DFT results

Q: What does LDA give for RP-structured Ca5Sn4O13 (Cmc2_1 (No. 36), relaxed to zero stress, a ≤ b along the ideal RP parent axes) (remark: not checked against measurements)?
A: The mean polar displacement Δ_Sn along a is 0.013 Å, the b component of the average Sn polar displacement is 0.013 Å, the average polar displacement of Sn along c is 0.000 Å and the ionic polarization calculated from formal charges is 7.0 μC/cm².

Q: What does r2SCAN give for the 11 O atoms (those within 4 Å of the defect) at interstitial H (charge -1; as H on metal; nearest metals In at 1.9 Å, In at 2.7 Å, In at 2.9 Å, In at 3.1 Å and In at 3.2 Å) in amorphous In2O3 (remark: not checked against measurements; a learned potential made the glass; usually not the lowest form at this charge; without the cell's charged background, about 0.2 eV higher per unit of positive charge)?
A: The mean initial-state ΔE_B(O 1s) relative to the same atoms with no defect is -0.08 eV.

Task: estimate the ωB97M-V//ωB97X-D3(BJ) result for the gas-phase protolysis NiCp2 + CH3C(O)OH → Ni(CH3C(O)O)Cp + CpH (remark: this method missed its lab check on transition metals' reaction enthalpies).
Answer: enthalpy change of the reaction at 298 K 28.6 kJ/mol, molar Gibbs energy change on reaction at 100 °C and a pressure of 1 bar 17.6 kJ/mol, molar Gibbs energy change on reaction at 200 °C and a pressure of 1 bar 15.3 kJ/mol, molar Gibbs energy change on reaction at 300 °C and a pressure of 1 bar 13.0 kJ/mol and molar Gibbs energy change on reaction at 400 °C and a pressure of 1 bar 10.9 kJ/mol

Q: What does PBEsol + defect scattering theory give for the Vac_Al–O_i complex in vanadium trialuminide (#139) (Al(2b) vacancy in the D0₂₂ phase) (remark: not checked against measurements; only the initial slope, as a whole at.% may add far less; it's magnetic in only some functionals)?
A: The direction-averaged residual resistivity per atomic percent in the dilute limit is 362 μΩ cm per at.%.

Task: estimate the transition-state theory on r2SCAN+rVV10 result for N adatom on adsorbate-free, siloxane-terminated α-quartz SiO2(0001), single-adatom limit (remark: this method missed its lab check on barriers; the search for paths was incomplete; the adatom is metastable, as it's lower once it enters or rearranges the surface; the prefactor is assumed, and may be tenfold off; only a scale, as the barrier is under 3 kT).
Answer: adatom hop rate per path along the easy diffusion direction at 25 °C 3.7e+12 s⁻¹, adatom hop rate per path along the easy diffusion direction at 100 °C 5.2e+12 s⁻¹, adatom hop rate per path along the easy diffusion direction at 250 °C 8.2e+12 s⁻¹ and adatom hop rate per path along the easy diffusion direction at 400 °C 1.1e+13 s⁻¹

Task: estimate the HSE06 result for Cl on C's site next to Ti on Si's site in 4H-SiC (P63mc) (4H polytype, charge +2, spin 1/2, on the quasi-cubic site of C and the quasi-cubic site of Si, about Cs symmetry, nucleus: Ti with 4 C at 1.96 to 2.34 Å, 1 Cl at 2.42 Å and 1 Si at 2.62 Å, part of the defect and with the most spin) (remark: transition-metal guests' couplings missed their lab check; much of the isotropic part may be the PAW potential's error; the orbital term is left out, and may be large).
Answer: A_iso(⁴⁷Ti) 35.8 MHz

Task: estimate the r2SCAN+rVV10 result for an α-In2Se3-type monolayer of In2S2Se (S-In-S-In-Se from the bottom) (the polar form is the one with its fourfold metal below, uniform polarization reversal at fixed lattice, starting with the fourfold metal below and sixfold above, s is the path length over all atoms) (remark: not checked against measurements).
Answer: central-anion displacement above the metal mid-height at s = 4.89 Å -0.39 Å

Task: estimate the optB88-vdW//rev-vdW-DF2 result for bond scission in Al(C2H5)3* to give Al(C2H5)2* and C2H5* on Al-terminated Al3Ta(110) with a pre-existing Cl adlayer of 7.2 atoms per nm² (periodic surface cell of 1.4 square nanometres) (remark: the same calculation in rev-vdW-DF2 missed its lab check on clean surfaces' barriers; the barrier may be far too high, as the path may not begin at the reactant's lowest pose; the surface itself rearranges; counts from the reactant's rearranged layer; the top may be too high, as its layer is in a higher form than the reactant's; may include a further rebuilding of the surface; it binds differently on the clean surface; the clean surface's value is doubtful).
Answer: transition-state energy relative to that on the clean surface, both referenced to the gas phase 0.92 eV

Task: estimate the LAK on r2SCAN geometries result for an O atom (bonded to 3 Ga at 1.86 to 1.91 Å) in amorphous InGaO_x (In/Ga = 1/2) (defect-free, melt-quenched sample 3) (remark: such values missed their lab check; a learned potential made the glass).
Answer: nuclear quadrupole coupling constant C_Q of ¹⁷O 4.17 MHz

Task: estimate the RPBE//rev-vdW-DF2 result for TiI4* on Al3Ti(110) (Al-terminated) with 17.1 H per nm² pre-adsorbed (periodic surface cell of 1.4 square nanometres) (remark: the same calculation in rev-vdW-DF2 missed its lab check on clean surfaces; the surface itself rearranges; the layer rearranges into a higher form than its reference, and a lower one may exist; an adsorbed state may be short-lived; it may split as it lands; the search may have missed a lower arrangement of the layer).
Answer: adsorption energy E_ads (negative = bound) 0.36 eV and adsorption energy relative to that on the clean surface (positive = destabilized) 1.41 eV

Q: What does PBEsol give for Ni-vacancy-assisted migration of Ni-site Pd in nickel (#225) (path: the lowest for long-range travel) (remark: a rival form or path lies close; the same calculation in RPBE missed its lab check)?
A: The lowest eigenvalue of the saddle-point elastic dipole tensor relative to the orientation-averaged ground state (positive for lattice expansion) is -4.6 eV, the middle eigenvalue of ΔP = P_saddle − ⟨P_ground state⟩, with ⟨ ⟩ the average over orientations (positive for lattice expansion) is 1.4 eV and the max. principal value of the migration dipole tensor, transition state minus orientational average of the ground state (> 0 for expansion) is 7.9 eV.

Task: estimate the r2SCAN molecular dynamics result for the recoil ejection of O from the surface of O-modified TiN(100) (N → 2 O, 8.4 per nm²), initially bare (single recoil event of 11.51 eV, O knocked outward at 0° to the surface normal, starting 0.21 Å below the highest atom, 3 O-Ti bonds to the substrate, 0.71 nm² supercell at 0 K).
Answer: atomic-sphere magnetic moment of the O at t = 4.63 fs 0.00 μB, atomic-sphere magnetic moment of the O at t = 9.63 fs 0.00 μB, atomic-sphere magnetic moment of the O at t = 14.37 fs 0.00 μB, atomic-sphere magnetic moment of the O at t = 21.11 fs 0.80 μB, atomic-sphere magnetic moment of the O at t = 29.07 fs 0.95 μB and atomic-sphere magnetic moment of the O at t = 38.3 fs 1.07 μB

Task: estimate the PBEsol result for O diffusion along the coincidence interface of Ru(0001) with N-terminated WC-type TaN(0001) (commensurate 16:13 interface supercell, rotated 13.9°, TaN strained 2.2%/2.2%) (remark: the same calculation in r2SCAN missed its lab check; an idealized interface).
Answer: segregation energy, E_seg, with respect to the most stable bulk site in Ru (negative for attraction) -2.08 eV

Task: estimate the r2SCAN+rVV10 result for the originally bare (0001) face of alpha-Al2O3 with 10.2 oxygen atoms removed per square nanometer and 2 F put in place of each (in-plane supercell area: 1.37 nm2) (remark: a rebuilt layer, which a real surface needn't reach).
Answer: local LUMO energy in the slab's upper half (vacuum level as zero) -2.72 eV

Q: What does HSE06 on r2SCAN+rVV10 geometries give for (Mg, Zr)-codoped w-Al0.75Sc0.25N with Mg on 4.17% and Zr on 4.17% of cation sites (no applied stress, one quasirandom Al32Sc12Zr2Mg2N48 supercell, single-domain homogeneous reversal by way of the h-BN-type structure)?
A: The computed electronic band gap (at the transition state) is 3.0 eV.

Q: What does PBEsol on r2SCAN geometries give for the recoil ejection of AlF from the surface of AlN(0001), with three F for every four top Al atoms (kick along the outward normal to the group AlF as a whole with ligands that it shared with its neighbours, which has 3 Al-N and 1 F-Al bonds to the surface and whose Al lies 1.81 Å below the highest atom, 1.00 nm² cell at 0 K) (remark: not checked against measurements)?
A: The E_removal (neutral AlF to infinite separation, unrelaxed) is 9.93 eV.

Q: What does r2SCAN on r2SCAN+rVV10 geometries give for the reaction Si-H + H2S → Si-SH + H2 of one molecule with one Si-H bond in hydrogenated amorphous silicon, with 10% H (modelled as H12Si108) (at one 1.5 Å bond picked for a low transition state, with the attacked Si bonded to 1 H and 3 Si, and the leaving H to 1 Si) (remark: the same calculation in r2SCAN+rVV10 missed its lab check on reaction energies; a learned potential made the glass; some cells of the glass have a lower form)?
A: The reaction energy ΔE (from the isolated molecule and bare glass, byproduct released as gas, negative if favorable) is -0.03 eV.

Q: What does B3LYP-D4/C-PCM with no outer waters give for [Hf(C6H4NO2)(OH)5]²⁻ dissolved in water (pentagonal bipyramidal, singlet, ligand bound by 1 carboxyl O and 1 ring N; ligand, in any protonation state: picolinate)?
A: The highest ν_harm is 3839 cm-1.

Task: estimate the HSE06 result for N on O's site next to N on O's site in alpha-quartz GeO2 (P3121) (charge -1, spin 1/2, about C1 symmetry, nucleus: Ge with 1 N at 1.75 Å and 3 O at 1.77 to 1.79 Å, 4.39 Å from the atom with the most spin) (remark: this charge is never the stable one; the isotropic part lacks core polarization).
Answer: ⁷³Ge Fermi contact hyperfine interaction -11.6 MHz and b(⁷³Ge) (hyperfine tensor with A∥ = a + 2b) -0.80 MHz

Q: What does r2SCAN give for an O atom (bonded to 1 In and 2 Zn; 2.93 Å from the defect) at an O vacancy holding two H (charge 0; as two H on metals; the missing O was bonded to 4 Zn; nearest metals Zn at 1.8 Å, Zn at 2.1 Å, Zn at 2.4 Å, Zn at 2.8 Å and Ga at 3.4 Å) in a-InGaZnO (In:Ga:Zn = 1:3:6) (remark: not checked against measurements; a learned potential made the glass; with the core hole its sign may differ)?
A: The initial-state ΔBE(O 1s) vs. the O mean in the defect-free film is -0.48 eV and the initial-state O 1s core-level binding energy shift relative to the same atom in the defect-free structure is 0.18 eV.

Task: estimate the r2SCAN on r2SCAN+rVV10 geometries result for reacted Si2H6 (split into 2 × SiH (on Pd) and 4 × H (on Pd)) on bare Pd(111) (coverage 0.95 per nm²) (remark: other products may be lower).
Answer: adsorbate-modified work function 4.84 eV

Q: What does rev-vdW-DF2 give for Si2Cl6* dissociation into SiCl2SiCl3* and Cl* on Si-terminated Mo3Si(110) with 5.2 preadsorbed I atoms per nm² (periodic surface cell of 1.35 square nanometres) (remark: this method missed its lab check on clean surfaces' barriers; a lower path may have been missed; only an estimate, as no saddle converged)?
A: The E_a from the adsorbed reactant is 0.98 eV and the TS energy vs. gas-phase reactant is 0.37 eV.

Q: What does HSE06 + transition-state theory with r2SCAN prefactors give for V_O + 2H defect complex in low-density amorphous InGaZnO4 (4.75 g cm⁻³) (averaged over sites) (remark: a learned potential made the glass; not checked against measurements; a larger cell would probably lower r2SCAN's barrier at some sites)?
A: The log10 of the lowest-barrier reaction rate (per second) from two H on metals to one H on metal and a hydroxyl at 100 °C in charge state 0 is -4.9 and the log10 of the lowest-barrier reaction rate (per second) from two H on metals to one H on metal and a hydroxyl at 250 °C in charge state 0 is 0.3.

Q: What does r2SCAN+rVV10 give for Re3 cluster on Mo(110) (lowest-lying isomer found, unreacted with the support) (remark: this method missed its lab check)?
A: The energy per atom to break the cluster up completely into isolated adatoms on the surface is 0.21 eV, the detachment energy of one atom to an isolated adatom is 0.50 eV, the energy per atom relative to the bulk metal is 1.25 eV and the E_b = (E_slab + n E_atom − E_cluster/slab)/n is 6.71 eV.

Q: What does HSE06 give for the In_Hf–F_O complex in m-hafnium oxide (3-coordinate O site, mean O–Hf bond length 2.08 Å, spin-only moments 1 μB (charge -1) and 0 μB (charge -2)) (remark: one charge is never the lowest (negative U); it has rearranged away from the named sites; one vibration describes it poorly; such values missed their lab check)?
A: The Huang–Rhys factor for lattice relaxation after the charge-state change -2 → -1, evaluated in charge state -1 is 94, the effective vibrational energy ħΩ of the charge -1 state along the -1/-2 configuration coordinate is 22 meV and the effective vibrational energy ħΩ of the charge -2 state along the -1/-2 configuration coordinate is 24 meV.

Task: estimate the r2SCAN with a full core hole result for an O atom (neighbours Ga at 1.80 Å (which has 4 O), Ga at 1.91 Å (6 O), Ga at 1.94 Å (6 O)) in amorphous In-Ga oxide (In:Ga = 1:5) (defect-free, quenched sample 2, 1 eV broadening, energy scale calibrated to ZnO's measured peak) (remark: not checked against measurements; a learned potential made the glass).
Answer: O K-edge σ_abs at peak 1 of 2 1.05 Mb and oxygen K-edge photoabsorption cross section at peak 2 of 2 1.15 Mb

Q: What does r2SCAN-D4/SMD//B3LYP-D4 give for the cleavage of the Ge–Si bond by HF in water for the GeH2(SiH3)-SiH3 cluster model of SiGe (microsolvated by 2 additional H2O, c(etchant) = 1 mol/L, direct path without an adduct) (remark: this method missed its lab check; the change with temperature is unreliable; ωB97M-V's barriers for Ge and SiGe are far above those from measured etch rates)?
A: The log₁₀(k_TST/s⁻¹) per bond (80 °C, [etchant] = 1 M) is -15.4.

Task: estimate the r2SCAN+rVV10 result for an S atom (in OS; bonded to O, and to O and Ir of the surface) of reacted SOCl2 (split into ClOS (on Ir and O) and Cl (on Ir)) on (2×2)-O_fcc/Ir(111) at θ_O = 0.25 (θ = 0.98 nm⁻²) (remark: other products may be lower).
Answer: length of the S–O bond 1.43 Å, adsorbate–surface S–O bond length 1.50 Å, adsorbate–surface S–Ir bond length 2.18 Å and vertical distance above the highest heavy atom of the adsorbate-free surface 0.9 Å

Q: What does HSE06 on r2SCAN geometries give for an In atom (bonded to 6 O; 3.66 Å from the defect) at interstitial H (charge -1; as H on metal; nearest metals In at 1.8 Å, In at 2.0 Å, Ga at 2.9 Å, In at 3.1 Å and In at 3.3 Å) in amorphous InGaO_x (In/Ga = 3/1) (remark: such values missed their lab check, which had only other elements; a learned potential made the glass; usually not the lowest form at this charge)?
A: The C_Q(¹¹⁵In) is 245 MHz.

Q: What does r2SCAN+rVV10 give for the etch step (*Ge)(*GeH)Ge(OH)2 + H2O(g) + NH3(g) → (*Ge)Ge(OH)3 + *GeH2 + NH3(g) (H2O breaking the Ge-Ge chain bond, with NH3 as the proton's relay; once the site has reacted with 1 H2O) on Ge(110):H (1 H per top Ge) (lateral cell size: 1.36 nm²)?
A: The ZPE(TS) − ZPE(adsorbed reactant) is -0.15 eV, the zero-point correction to the barrier measured from the separated reactants is 0.03 eV, the ZPE correction to the coadsorption energy of both molecules before reaction is 0.18 eV and the ZPE contribution to the overall reaction energy (reactants and products both separated) is 0.01 eV.

Q: What does r2SCAN+rVV10 give for a shorted metal-ferroelectric-metal structure of Pca2_1 Hf0.5Zr0.5O2(001) with N-terminated TiN(111) as top and bottom electrodes (8 cation planes thick, ordered alloy, rock-salt TiN strained to fit the film, abrupt single-domain model, polarization counted from cubic fluorite, with 1 O added for each outermost cation at its top interface, polarized toward the top interface, planes counted from the interface that the polarization points away from) (remark: not checked against measurements; an electrode reconstructed)?
A: The layer-averaged cation Bader charge (cation layer 7) is 2.66 e and the layer-averaged cation Bader charge (cation layer 8) is 2.64 e.

Q: What does optB86b-vdW on r2SCAN geometries give for dissolved Os in tungsten carbide (#187) (Δμ_i ≤ 0 and vacancy E_f ≥ 0 as the only bounds on the rich limits, no limits from other compounds) (remark: the same calculation in r2SCAN missed its lab check)?
A: The equilibrium activation energy for diffusion by the W vacancy mechanism, relative to its most stable site (W-rich limit) is 10.41 eV and the C-rich equilibrium activation enthalpy of diffusion via V_W, with its most stable site as the zero of energy is 9.92 eV.